Simulation summary

r2SCAN molecular dynamics run on clean Mo(110), one impact of a neutral 50 eV Ar atom, θ_i = 55° from the normal, impact parameters b_1 = 1.26 Å and b_2 = 1.00 Å (both top-layer Mo), T_s = 0 K, at F_max on the projectile (remark: one trajectory, not a mean) finished: force on the projectile = 62.9 eV/Å, distance from the projectile to the nearest Mo atom = 1.53 Å, depth of the projectile (below the host's highest atom, negative above it) = -1.16 Å, kinetic energy of the projectile = 22.02 eV
r2SCAN ΔSCF on r2SCAN+rVV10 geometries run on clean Co(0001), Mo atom (in C5MoO5; bonded to 5 C, and to 3 Co of the surface) of the adsorbed product of the step Mo(CO)6 → Mo(CO)5* + CO*, θ = 1.19 nm⁻² (remark: not checked against measurements; the product may have lower forms; less sure for a transition metal in a compound) finished: core-level Mo 3d5/2 binding-energy shift (relative to Mo bonded to 6 C in gaseous hexacarbonylmolybdenum, after adding the adsorbate-free surface's work function) = -2.17 eV, initial-state part of the Mo 3d5/2 shift (relative to Mo bonded to 6 C in gaseous hexacarbonylmolybdenum, after adding the adsorbate-free surface's work function) = 0.33 eV, final-state (screening) part of the Mo 3d5/2 shift (relative to Mo bonded to 6 C in gaseous hexacarbonylmolybdenum, after adding the adsorbate-free surface's work function) = -2.50 eV
hybrid DFT (HSE06) run on 3C-SiC, Mg incorporated on the Si sublattice, 3C polytype, charge -1, spin 1/2, about C3v symmetry, nucleus: Si with 4 C at 1.88 to 1.89 Å, 3.38 Å from the atom with the most spin, mean of 3 alike (remark: the isotropic part lacks core polarization) finished: principal ²⁹Si hyperfine value (smallest in size) = 2.61 MHz, principal ²⁹Si hyperfine value (middle in size) = 3.53 MHz, principal ²⁹Si hyperfine value (largest in size) = 3.78 MHz
rev-vdW-DF2//r2SCAN+rVV10 run on α-phase Al2O3(0001) surface after hydroxylation, with an areal density of bridging OH of 15.3 nm⁻², reaction O-H* + SiMe3(OMe) → O-SiMe3* + MeOH (first ligand exchange), 1.37 nm² surface cell (remark: r2SCAN+rVV10 missed its lab check on barriers; the path ends above the lowest product, and the step's own rise may be far lower) finished: overall barrier (largest rise from any state to a later one, desorption included) = 2.15 eV
DFT (PBEsol) run on Al-site Mg at the [1-10] symmetric tilt Σ3 (111) grain boundary in CsCl-type NiAl, 1 solute atom per 0.57 nm² (remark: not checked against measurements; the fracture surfaces are metastable) finished: Rice-Wang change in the work of separation per solute atom (negative if embrittling) (solute at its most stable site on either fracture surface) = -0.80 eV
DFT (PBEsol) run on a perfect crystal of fluorite NiSi2, pulled normal to (113) at 0 K with the lateral lattice held and no shear, in its smallest cell, which allows no slip, tension positive finished: normal stress (at 0% strain) = -0.1 GPa, normal stress (at 3% strain) = 6.2 GPa, normal stress (at 6% strain) = 11.4 GPa, normal stress (at 9% strain) = 15.5 GPa, normal stress (at 12% strain) = 18.9 GPa, normal stress (at 15% strain) = 21.7 GPa
r2SCAN+rVV10 with HSE06 band edges run on 1T-HfS2 in P-3m1, Re on Hf's site (remark: spin-orbit coupling matters here, and is left out; less sure for a partly filled d or f shell; a charge may not be stable) finished: transition level above valence band (-1/-2) = 1.67 eV, transition level below conduction band (-1/-2) = 0.19 eV
DFT (r2SCAN) run on amorphous In-Ga oxide (In:Ga = 1:5), O atom (bonded to 1 In and 2 Ga; 2.30 Å from the defect) at interstitial H (charge -1; as a hydroxyl; nearest metals Ga at 2.6 Å, Ga at 2.6 Å, Ga at 2.8 Å, Ga at 2.8 Å and In at 3.0 Å) (remark: such values missed their lab check; a learned potential made the glass; the structure isn't a minimum in HSE06; metals trap two of the electrons, and in HSE06 such forms are almost never as stable as charge +1; includes a lasting rearrangement of the glass) finished: quadrupole coupling C_Q of ¹⁷O = 5.86 MHz, field-gradient asymmetry η = 0.71
DFT (r2SCAN) run on NbAs in I41md, isolated 0.69 nm thick (100) slab, slab of 4 atomic layers, ordered N adlayer (2.4 atoms/nm²) on the top surface (remark: magnetic here, unlike the bulk, perhaps spuriously; functionals differ widely on its moments) finished: density of states at the Fermi level (per atom of the conductor) = 0.549 states/(eV atom)
HSE06 on r2SCAN geometries run on amorphous oxide with a metal composition of In:Ga:Zn = 5:1:3, O atom (bonded to 3 In at 2.05 to 2.26 Å), no defects, quench #5 (remark: such values missed their lab check; a learned potential made the glass) finished: quadrupole coupling C_Q of ¹⁷O = 5.05 MHz
hybrid DFT (HSE06) run on V_Ga near the SiO2/(1-100)-oriented GaN interface, 6.2 Å into the GaN from interface 2, site bonded to 4 N (remark: one site in one model; this method missed its lab check) finished: vertical level above valence band of GaN (charge -2 to -3) = 3.06 eV, relaxation energy after the vertical transition (charge -2 to -3) = 0.65 eV, vertical level above valence band of GaN (charge -3 to -2) = 1.86 eV, relaxation energy after the vertical transition (charge -3 to -2) = 0.55 eV, mass-weighted displacement ΔQ between the charge states (-2/-3) = 1.8 amu^½ Å
r2SCAN on r2SCAN+rVV10 geometries run on clean Ru(0001), N atom (bonded to 2 C and Mo, and to Ru of the surface) of intact adsorbed Mo(NtBu)2(NMe2)2, θ = 0.63 nm⁻² (remark: partly dissociated, with a bond stretched by over 18%) finished: Bader charge of N (ground state) = -1.13 e, Bader charge of N (with the core hole, counting its charge) = -1.15 e, adsorbate's gain of Bader electrons with the core hole (which overstates the charge transfer) = 0.71
LAK on r2SCAN geometries run on amorphous Ga-Zn oxide (Ga:Zn = 1:5), O atom (bonded to 4 Zn; 3.25 Å from the defect) at an O vacancy holding one H (charge -1; as H on metal; the missing O was bonded to 4 Zn; nearest metals Zn at 1.9 Å, Zn at 2.0 Å, Zn at 2.1 Å, Zn at 2.2 Å and Zn at 3.4 Å) (remark: such values missed their lab check; a learned potential made the glass; it may ionize in a larger cell; metals trap two of the electrons, and in HSE06 such forms are almost never as stable as charge +1) finished: quadrupole coupling C_Q of ¹⁷O = -1.08 MHz
DFT (r2SCAN) run on indium zinc oxide (amorphous, 1 In per 1 Zn), Zn atom (bonded to 3 O and 1 H; to 4 O without the defect; 1.98 Å from the defect) at an O vacancy holding one H (charge +1; as H on metal; the missing O was bonded to 1 In and 3 Zn; nearest metals In at 1.8 Å, Zn at 2.1 Å, Zn at 2.3 Å, Zn at 3.1 Å and Zn at 3.3 Å) (remark: not checked against measurements; a learned potential made the glass; includes a lasting rearrangement of the glass; without the cell's charged background, about 0.2 eV higher per unit of positive charge; with the core hole its sign may differ) finished: initial-state Zn 1s binding-energy shift (relative to its element's mean in the defect-free film) = 1.06 eV, initial-state Zn 1s binding-energy shift (relative to the same atom without the defect) = 1.04 eV
DD-PBE0 on HSE06 geometries run on cubic Y2O3, Si incorporated on the Y sublattice complexed with an Y monovacancy, charge -1, spin 1/2, on the Y site with 6 O at a mean 2.28 Å and the Y site with 6 O at a mean 2.28 Å, about C1 symmetry, nucleus: Y with 6 O at 2.20 to 2.55 Å, 2.21 Å from the atom with the most spin (remark: this charge is never the stable one; the isotropic part lacks core polarization) finished: isotropic ⁸⁹Y hyperfine coupling a = 8.41 MHz, axial ⁸⁹Y hyperfine coupling b (A∥ = a + 2b) = -0.32 MHz
RPBE run on C2H4(ads) on clean Al(111), undissociated, 0.91 molecules/nm² (remark: the same calculation in r2SCAN+rVV10 missed its lab check) finished: adsorption energy (negative if bound) = 0.02 eV
PBEsol ΔSCF on r2SCAN+rVV10 geometries run on TiN(111), with a full layer of NH in the places of the next N, O atom (bonded to O, and to Ti of the surface; one of 2 alike) of intact adsorbed O3, coverage 1.08 per nm² (remark: not checked against measurements; an idealized termination; at best metastable, as a reacted form is lower; a bond of the surface opens) finished: core-level O 1s binding-energy shift (relative to O bonded to O in gaseous O3, after adding the adsorbate-free surface's work function) = -7.98 eV
RPBE ΔSCF on r2SCAN+rVV10 geometries run on clean Cu(111), surface Cu atom (bonded to 9 Cu, and to C of the adsorbate; level with the adsorbate-free surface's top heavy atom) beside intact adsorbed dicobalt hexacarbonyl tert-butylacetylene, θ = 0.67 nm⁻² (remark: its lab check passed, but had no case like this; partly dissociated, with a bond stretched by over 18%) finished: core-level Cu 2p3/2 binding energy (from the Fermi level, calibrated to one measured line) = 932.71 eV, core-level Cu 2p3/2 binding-energy shift (relative to the substrate's own line) = -0.10 eV
r2SCAN + T-matrix and Boltzmann transport run on zinc-blende InAs, Au incorporated on the In sublattice, neutral defect with 2 unpaired electrons, concentration 1 × 10²⁰ cm⁻³ (remark: this method missed its lab check; leaves out scattering by the defect's spin or reorientation; the host's gap nearly or wholly closes in this functional; sensitive to a small gap between the defect's levels) finished: mean phonon-defect scattering rate (0.5 THz) = 1.7 ns⁻¹, mean phonon-defect scattering rate (1 THz) = 160 ns⁻¹, mean phonon-defect scattering rate (1.5 THz) = 58 ns⁻¹, mean phonon-defect scattering rate (2 THz) = 52 ns⁻¹
DFT (r2SCAN) run on indium zinc oxide (amorphous, 1 In per 3 Zn), In atom (bonded to 4 O; 3.66 Å from the defect) at an O vacancy with one H 2.5 Å away (charge -1; as H on metal; the missing O was bonded to 1 In and 3 Zn; the metals nearest to the vacant site are Zn at 1.5 Å, Zn at 1.7 Å, In at 2.1 Å, Zn at 2.1 Å and Zn at 3.1 Å) (remark: not checked against measurements; a learned potential made the glass; it may ionize in a larger cell; metals trap two of the electrons, and in HSE06 such forms are almost never as stable as charge +1; without the cell's charged background, about 0.2 eV higher per unit of positive charge; with the core hole its sign may differ) finished: initial-state In 1s binding-energy shift (relative to its element's mean in the defect-free film) = 0.30 eV, initial-state In 1s binding-energy shift (relative to the same atom without the defect) = 0.09 eV
DFT (r2SCAN) run on α-quartz SiO2 in P3221, P on Si's site next to a vacancy of Si, net spin 1 μB at charge -2 and 0 μB at charge -3, in a metastable form at charge -3 (remark: one charge is never the lowest (negative U); an unsure charge correction; such energies were too low in their lab check) finished: vertical emission energy if radiative (electron capture at charge -2) = 0.28 eV, vertical photoionization energy (electron release from charge -3) = 3.20 eV, vertical emission energy if radiative (hole capture at charge -3) = 3.41 eV, vertical photoionization energy (hole release from charge -2) = 6.33 eV
hybrid DFT (HSE06) run on monoclinic HfO2 in P21/c, Ba on Hf's site next to Ta on Hf's site, charge -2, spin 1/2, about C1 symmetry, nucleus: Hf with 7 O at 2.04 to 2.23 Å, 3.38 Å from the atom with the most spin (remark: hardly checked against measurements for such a metal; the isotropic part lacks core polarization) finished: principal ¹⁷⁷Hf hyperfine value (smallest in size) = 19.5 MHz, principal ¹⁷⁷Hf hyperfine value (middle in size) = 20.3 MHz, principal ¹⁷⁷Hf hyperfine value (largest in size) = 20.9 MHz
DFT (r2SCAN) run on InP in F-43m, Si_P at the In core of the 30° Shockley partial dislocation, Burgers vector 1/6⟨112⟩, line along ⟨110⟩, glide plane (111), core structure: glide set, with its core atoms paired along the line, one defect per 16.7 Å of line finished: distance from Si to its nearest atom (in the bulk, charge -1) = 2.53 Å, Löwdin charge of Si (in the bulk, charge -1) = -0.29 e
r2SCAN+rVV10 run on bixbyite-phase In2O3(111) after hydroxylation, with 3.4 OH/nm² in bridging positions, O atom (in CH3O; bonded to C, and to 2 In of the surface) of the adsorbed product of the step OH* + MeOH → OMe* + H2O, θ = 0.56 nm⁻² (remark: the product may have lower forms) finished: bond length O-C = 1.41 Å, shortest bond length O-In (to the surface) = 2.23 Å, longest bond length O-In (to the surface) = 2.27 Å, height above the adsorbate-free surface's top heavy atom = 0.0 Å
rev-vdW-DF2 run on reaction 49/13 ZrAl3(s) + Zr(N(CH3)2)3Cp(g) → 27/13 Al4C3(s) + 3 AlN(s) + 62/13 ZrC(s) + 23/2 H2(g) (remark: this method missed its lab check, putting depositions too far uphill) finished: electronic reaction energy = -9.28 eV, reaction free energy with each gas at 1 bar (200 °C) = -16.95 eV, reaction free energy with each gas at 1 bar (300 °C) = -17.99 eV, reaction free energy with each gas at 1 bar (400 °C) = -19.06 eV
harmonic transition-state theory on optB88-vdW//rev-vdW-DF2 run on *SiI2CH2CHCH2 → *SiICH2CHCH2 + *I on the Co/Si-terminated CoSi2(110) facet (remark: the same calculation in rev-vdW-DF2 missed its lab check on barriers; the surface itself rearranges) finished: log10 of the backward rate constant in s⁻¹ (300 °C, per site at unit coverages) = 10.5
HSE06 ΔSCF on r2SCAN+rVV10 geometries run on hydroxylated anatase TiO2 (001) facet with 4.7 singly coordinated OH groups per nm², O atom (in C11H19O2Ti; bonded to H and Ti, and to Ti of the surface) of the adsorbed product of the step O-Ti(C5Me5)(OMe)2* + H2O → O-Ti(C5Me5)(OH)(OMe)* + MeOH (earlier: Ti(C5Me5)(OMe)3 binds at O-H and loses OMe as MeOH), θ = 0.78 nm⁻² (remark: not checked against measurements; the real surface's full reconstruction is left out; the product may have lower forms) finished: core-level O 1s binding-energy shift (relative to O bonded to 2 H in gaseous H2O) = -2.26 eV
RPBE//rev-vdW-DF2 run on RhCl(CO)2* → Rh(CO)2* + Cl* on Rh(111) precovered with 6.0 CH3/nm², surface cell area 1.01 nm² (remark: the layer rearranges into a higher form than its reference, and a lower one may exist; the search may have missed a lower arrangement of the layer; any barrier to entering the layer is left out) finished: energy of the transition state relative to the gas-phase reactant = -0.65 eV
PBEsol on HSE06 geometries run on wurtzite GaN in P63mc, Li on Ga's site next to O on N's site, charge 0, spin 1/2, about Cs symmetry, nucleus: Ga with 4 N at 1.92 to 1.96 Å, 1.94 Å from the atom with the most spin, mean of 2 alike finished: quadrupole coupling eQVzz/h of ⁶⁹Ga = 13.4 MHz, net spin on the atom (in its Voronoi cell) = -0.002 electrons
HSE06 on r2SCAN+rVV10 geometries run on perovskite BaZrO3 with 1 Zr substituting for Ba and 1 Ba vacancy per 8 formula units, zero-stress geometry, most favorable configuration found, SG Pmm2 (remark: not checked against measurements) finished: calculated band gap = 4.9 eV
r2SCAN+rVV10 run on amorphous SiCN:H dielectric whose H atomic fraction is 21% (represented by Si46N32C26H28), reaction Si-N + HCl → Si-Cl + H-N of one molecule with one Si-N bond, at one 1.79 Å bond picked for a low product, with the attacked Si bonded to 1 H and 3 N, and the leaving N to 3 Si at angles of 89° and 120° to the bond, with the molecule beside it, before it reacts (remark: the glass is a bond-switching model) finished: distance from the attacked Si to the leaving N = 1.79 Å, distance from the attacked Si to the molecule's Cl = 3.86 Å, distance from the molecule's Cl to the transferred H = 1.36 Å, distance from the leaving N to the transferred H = 4.36 Å
HSE06 on r2SCAN geometries run on amorphous oxide with a metal composition of In:Ga:Zn = 5:1:6, In atom (bonded to 6 O; 2.52 Å from the defect) at interstitial H (charge -1; as a hydroxyl; nearest metals Zn at 2.2 Å, Zn at 2.4 Å, In at 2.5 Å, Zn at 2.7 Å and In at 2.7 Å) (remark: such values missed their lab check, which had only other elements; a learned potential made the glass; it may ionize in a larger cell; metals trap two of the electrons, and in HSE06 such forms are almost never as stable as charge +1) finished: quadrupole coupling C_Q of ¹¹⁵In = 165 MHz